DFT results

Compound & System & Theory & Remark & Quadrupole coupling C_Q of ¹¹⁵In [MHz] \\
\hline
amorphous ternary oxide containing indium and zinc in a mole ratio of 2 to 1 & In atom (bonded to 6 O; 3.85 Å from the defect) at interstitial H (charge -1; as a hydroxyl; nearest metals In at 2.4 Å, In at 2.7 Å, In at 2.7 Å, In at 3.3 Å and In at 3.4 Å) & HSE06 on r2SCAN geometries & such values missed their lab check, which had only other elements; a learned potential made the glass; it may ionize in a larger cell; metals trap two of the electrons, and in HSE06 such forms are almost never as stable as charge +1; the sign means little, as η is near 1 & -185 \\